Calculated properties

[HSE06] SrZnAsH (P3m1): E_form = -0.79 eV/atom
[r²SCAN] anatase-type SnO2 (I4_1/amd): E_form = -1.78 eV/atom [lab value: SnO2 (rutile, P42/mnm): formation enthalpy = -138.8 kcal/mol]
[PBEsol] SrPtP (P-6m2): phonon-limited TCR at 300 K = 0.36 % per K
[PBEsol] Mg3In (I4/mmm): magnetization M = 0.00 μB/atom